DFT results

## rhombohedral Rb2CdSe2O6 (R-3m), T = 300 K
r2SCAN results
heat-carrier mean free path (median): 7.9 nm
median group velocity of heat-carrying phonons: 2.0 km s⁻¹
median τph (heat carriers): 3.8 ps

## 4H-Au (P63/mmc)
r2SCAN results
a-axis resistivity at 300 K: 3.1 μΩ·cm
electrical resistivity along the c axis at 300 K: 3.5 μΩ·cm
measured: Au (fcc, Fm-3m): resistivity 2.2 μΩ cm (293 K), resistivity 2.2 μΩ cm (300 K)